## non-crystalline Ta2O5, reaction Ta-O + CH3OH → Ta-OCH3 + H-O of one molecule with one Ta-O bond, for one representative 2.11 Å Ta–O bond, attacked Ta coordinated by 6 O, leaving O by 3 Ta, at 104° and 127° to the breaking bond
PBE0-D3(BJ) on r2SCAN+rVV10 geometries results
remark: a learned potential made the glass; the attacked bond doesn't fully break
computed zone-centre energy gap of the cell at the reaction's saddle point: 5.40 eV
computed zone-center band gap of the reacted supercell: 5.45 eV

## interstitial hydrogen in amorphous indium zinc oxide (In:Zn = 5:1), sample average, E_F set to the CBM, μ = ½E(H2)
HSE06 (relaxed in HSE06) results
remark: a learned potential made the glass; the activation energy is too high, to judge by measurements; some of HISS's saddles weren't converged
formation energy of the most stable site plus percolation barrier for migration, charge +1: -0.35 eV

## Mo(NH2)F5 + NH3 → Mo(NH2)2F4 + HF (gas-phase protonolysis)
transition-state theory with Eckart tunneling on PBE0-D3(BJ)//ωB97X-D3(BJ) results
remark: the same calculation in ωB97M-V missed its lab check on rates
log10 rate constant (cm3 molecule-1 s-1, 100 °C, high-P limit): -19.9
log10 rate constant (cm3 molecule-1 s-1, 200 °C, high-P limit): -18.7
log10 rate constant (cm3 molecule-1 s-1, 300 °C, high-P limit): -17.8
log10 rate constant (cm3 molecule-1 s-1, 400 °C, high-P limit): -17.2

## 4H-silicon carbide [#186], Mg-on-Si substitution next to a Si-on-C antisite defect, most stable geometry for each charge state
DFT-HSE06 results
remark: not checked against measurements
relaxation volume at charge +3, Fermi level at the top of the valence band: 10.4 Å³
relaxation volume for q = +3, E_F at the CBM: 11.6 Å³
gradient of formation energy against tensile biaxial strain, (001) plane, charge +3, p-type limit (E_F at VBM): -343 meV/%
strain sensitivity of the defect formation energy under [100] uniaxial tensile stress, signed minimum over orientations (q = +3, Fermi level at VBM): -260 meV/%
formation energy change per unit tensile strain under [100] uniaxial stress, highest value over orientations, q = +3, E_F at the valence band maximum: -74 meV/%

## adsorbed Cr atom (Cr_ad) on free-standing monolayer 1T-SnS2
rev-vdW-DF2 results
remark: the adatom has sunk in, nearly as a split interstitial; not checked against measurements
uncharged-defect formation energy (μ_Cr from bulk bcc Cr): 0.64 eV

## bare Cu(111), O atom (in C10H14CuO4; bonded to C, and to Cu of the surface; one of 2 alike) of the adsorbed product of the step Cu(acac)2 → Cu(acac)* + acac*, coverage 1.14 per nm²
RPBE ΔSCF on r2SCAN+rVV10 geometries results
remark: its lab check passed, but had no case like this; the product may have lower forms
O 1s core-level binding energy relative to E_F (calibrated against one experimental peak): 530.82 eV

## α-cristobalite SiO2(101) with a single-silanol density of 4.9 nm⁻², band of the O-H stretch of weakly hydrogen-bonded OH bonded to Si (2 modes per cell) at the reacting site after the step O-SiMe3* + HfCl4 → O-HfCl3* + SiMe3Cl (earlier: SiMe3(NMe2) binds at O-H and loses NMe2 as HNMe2), in-plane cell area of 1.6 nm²
rev-vdW-DF2 results
remark: such values missed their lab check in r2SCAN+rVV10; the product may have lower forms
intensity-weighted ⟨ν̃_harm⟩: 3645 cm^-1

## intermediate of the gas-phase ligand exchange Sc(MeCp)3 + AlCl3 → Sc(MeCp)2Cl + Al(MeCp)Cl2, singlet state, old and new bonds both present
r2SCAN-D4//ωB97X-D3(BJ) results
remark: not checked against measurements
enthalpy change from the free reactants at 298 K: -159.4 kJ/mol

## bare TiO2(110) in the rutile structure, ordered monolayer of the phosphonic acid C11H25O3P (R-PO(OH)2 → RPO3H* + H*, R = undecyl, H* on a surface anion)
optB88-vdW on rev-vdW-DF2 geometries results
remark: not checked against measurements; sensitive to the slab's thickness; a small difference, which magnifies errors; at one density or more, not every molecule is bonded to the surface; at one density or more, protons moved, so the layer isn't quite the equation's product
energy change per molecule added on taking the packing density from 3.49 to 5.23 per nm² (negative if energy is released): -2.3 eV

## amorphous In-Ga-Zn oxide (In:Ga:Zn = 5:1:6), O atom (neighbours Zn at 2.00 Å (which has 4 O), Zn at 2.06 Å (5 O), Zn at 2.06 Å (4 O), In at 2.14 Å (5 O); 3.92 Å from the defect) at an O vacancy holding one H (charge +1; as H on metal; the missing O was bonded to 1 In and 2 Zn; nearest metals Zn at 1.9 Å, Zn at 2.0 Å, In at 2.3 Å, Zn at 2.8 Å and Zn at 3.1 Å)
DFT-r2SCAN results
remark: such values missed their lab check; a learned potential made the glass; includes a lasting rearrangement of the glass
oxygen-17 quadrupolar coupling C_Q: 3.71 MHz
EFG asymmetry parameter η: 0.79

## reaction Al(CH3CH(CH2)CH3)I* → Al(CH3CH(CH2)CH3)* + I* on Al/Cu-terminated θ-CuAl2(101)
r2SCAN+rVV10//rev-vdW-DF2 results
remark: the same calculation in rev-vdW-DF2 missed its lab check
transition-state energy relative to the adsorbed reactant: 0.19 eV

## aqueous cleavage of the Si-Si bond of SiF3-SiH2CH3 (a cluster model of carbon-doped silicon) by water, associative pathway in pure water, 3 extra explicit H2O
DLPNO-CCSD(T)/CBS//B3LYP-D4 plus ωB97M-V/SMD solvation results
remark: this method missed its lab check; a lower path may exist
activation free energy at 25 °C (largest rise from the reactants or any earlier minimum): 146.1 kJ/mol
common logarithm of the transition-state theory (TST) rate per bond per second in pure water at 25 °C: -12.8

## clean InAs (110), neutral Bi atom on As's site, A = 1.57 nm² per surface cell
r2SCAN+rVV10 results
remark: this method missed its lab check
ΔE_seg from layer 6 to the surface layer, negative when the atom prefers the surface layer: -0.69 eV
E_seg (layer 6 → layer 2), negative if favorable: -0.10 eV
E_seg(6→3), negative = favourable: -0.12 eV
segregation energy from the sixth to the fourth atomic layer, negative if favourable: -0.02 eV

## product complex of the gas-phase protolysis Ir(CH2CHCHCH2)Cp + CH3OH → Ir(CH2CHCHCH2)(CH3O) + CpH, 2S+1 = 1
ωB97X-D3(BJ) results
scissile Ir–C bond distance: 2.19 Å
Mayer bond order of the Ir–C bond broken in the reaction: 1.16
scissile H–O bond distance: 4.84 Å
Mayer bond order of the H–O bond broken in the reaction: 0.00
iridium–oxygen distance for the bond that the reaction forms: 1.94 Å
MBO of the Ir–O bond that forms in the reaction: 0.80

## clean Ru(0001), intact adsorbed dicobalt hexacarbonyl tert-butylacetylene, adsorbed at an areal density of 0.63/nm²
r2SCAN on r2SCAN+rVV10 geometries results
remark: partly dissociated, with a bond stretched by over 18%
work function of the adsorbate-covered surface: 5.12 eV

## bare (100) surface of MgO, etch step CF3I(g) → CF3 (on 2 Mg and 1 O) + I (on 2 Mg), with the surface's Mg-O parted (CF3I breaking its C-I bond), simulation cell of 1.41 nm²
HSE06-D3(BJ)//r2SCAN+rVV10 results
remark: not checked against measurements; a lower path may exist
E_a (from the adsorbed state): 2.44 eV
transition-state energy minus the sum of the isolated reactant energies: 1.89 eV
activation energy of the reverse reaction: 3.75 eV
effective activation energy E_a,eff (greatest rise from any state to any later state): 2.44 eV

## HfO2 (Pca2₁) doped with Ce at 6.25% of the cation sublattice, (001) layer under equibiaxial strain of +1%, one Hf30Ce2O64 special quasi-random cell, domain-wall-free polarization reversal through the tetragonal phase
HSE06 on r2SCAN+rVV10 geometries results
remark: the tetragonal structure is distorted
computed band-gap energy (at the transition state): 4.07 eV

## aqueous Ge(OH)-Si at a corner of a ten-atom cage cut from silicon and capped with H, as on a (111) face, with Si elsewhere, before the bond indicated by the dash is attacked
B3LYP-D4/C-PCM results
interatomic distance r(Ge-Si) for the bond to the departing group: 2.397 Å

## O vacancy occupied by a single H atom in amorphous In-Hf-Zn-O (In:Hf:Zn = 3:1:2)
DD-PBE0 results
remark: a learned potential made the glass; not checked against measurements; some of its traps are shallow in r2SCAN, and may ionise in a larger cell; at some sites another trap is over 1 eV lower
site-to-site variation (standard deviation) of the +1/-1 defect level: 0.36 eV
site-to-site standard deviation of the +1/-1 thermodynamic transition level, allowing any energy-lowering hop in each charge state: 0.31 eV

## hydroxylated monoclinic HfO2(-111), with 2.3 terminal OH and 2.3 bridging OH per nm², C atom (in C5H12CuSi; bonded to H, C, Si and Cu) of the adsorbed product of the step O-H* + Cu(hfac)(vtms) → O-Cu(vtms)* + Hhfac (vtms = vinyltrimethylsilane), coverage 0.76 per nm²
r2SCAN ΔSCF on r2SCAN+rVV10 geometries results
remark: not checked against measurements; the product may have lower forms; less sure, as electrons probably drifted into a level that the hole pulls down
core-level C 1s binding-energy shift (relative to C bonded to H, C, Si and Cu in gaseous Cu(hfac)(vtms)): -0.82 eV
final-state (screening) part of the C 1s shift (relative to C bonded to H, C, Si and Cu in gaseous Cu(hfac)(vtms)): -0.89 eV

## a shorted capacitor of polar (Pca21) Hf0.5Zr0.5O2 (111) between Pt(111) electrodes, 8 cation planes thick, ordered alloy, fcc Pt strained to fit the film, abrupt single-domain model, polarization counted from cubic fluorite
LDA on r2SCAN+rVV10 geometries results
remark: the same calculation in r2SCAN+rVV10 missed its lab check; an electrode reconstructed; includes any change in the interface's bonding
electron barrier change ΔΦ_n upon polarization switching (away from the electrode minus toward it): 0.03 eV

## one Sr atom on free-standing monolayer 1H-MoTe2 with two Te vacancies, one in each face and as close as they can be
r2SCAN+rVV10 results
remark: not checked against measurements; leaving the opening costs more
energy barrier for passing through the monolayer from the landing site: 1.27 eV
energy barrier for passing through the monolayer from its lowest-energy site: 1.86 eV

## Ga3AlP4 [#215], Re-on-Al substitution, ordered alloy
DFT-r2SCAN results
remark: the spin is unsure
number of unpaired spins in charge state +2: 2
number of unpaired spins in charge state +1: 1
number of unpaired spins in charge state 0: 0.0
number of unpaired spins in charge state -1: 1
Re site-projected magnetic moment inside the PAW augmentation sphere, defect charge +2: 1.30 Bohr magnetons
Re site-projected magnetic moment inside the PAW augmentation sphere, defect charge +1: 0.68 Bohr magnetons

## ferroelectric Pca2_1 HfO2(111) film sandwiched between Ru(0001) electrodes under short-circuit conditions, 6 cation planes thick, hcp Ru strained to fit the film, abrupt single-domain model, polarization counted from cubic fluorite, with 1/2 O removed for each outermost cation at its top interface, at the bottom electrode
RPBE on r2SCAN+rVV10 geometries results
remark: the same calculation in r2SCAN+rVV10 missed its lab check; includes any change in the interface's bonding
electron barrier change ΔΦ_n upon polarization switching (away from the electrode minus toward it): -0.29 eV